Calculated properties

compound & case & theory & min. d(C–Pt), adsorbate C to surface Pt [Å] \\
\hline
aniline on the clean Pt(111) surface & coverage 0.94 × 10¹⁴ cm⁻², molecular state & vdW-DF2 & 2.26 \\